{"formula": "reduced-density amorphous InGaZnO₄ (ρ = 5.53 g cm⁻³)", "case": "Zn atom (neighbours O at 1.94, 2.15 and 2.26 Å; H at 1.62 Å; nearest metal Zn at 2.80 Å; 1.34 Å from the defect) at an O vacancy holding one H (charge 0; as H on metal; the missing O was bonded to 1 In and 2 Zn; nearest metals Zn at 1.3 Å, Zn at 2.1 Å, In at 2.1 Å, Ga at 3.1 Å and Zn at 3.7 Å)", "xc": "LAK on r2SCAN geometries", "remark": "not checked against measurements; a learned potential made the glass; it may ionize in a larger cell; the isotropic part lacks core polarization; this form is never the stable one in HSE06", "isotropic ⁶⁷Zn hyperfine coupling constant [MHz]": 70.4, "⁶⁷Zn hyperfine coupling Axx (smallest-magnitude principal value) [MHz]": 61.9, "principal ⁶⁷Zn hyperfine coupling constant of intermediate magnitude [MHz]": 65.9, "⁶⁷Zn hyperfine tensor eigenvalue of greatest magnitude [MHz]": 83.5}